First-principles data

According to ωB97M(2) with measured sublimation enthalpies and rev-vdW-DF2's formation energy of the solid, the reaction 7 Al(CH3CH(CH2)CH3)3(g) + Ti(CH3)2Cp2(g) → Al3Ti(s) + 2 Al(CH3CH(CH2)CH3)2(CH3)(g) + 2 AlCp(g) + 17 CH3C(CH2)CH3(g) + 17/2 H2(g) (remark: the same calculation in ωB97M-V missed its lab check) has a reaction enthalpy at 298 K of 13.01 eV.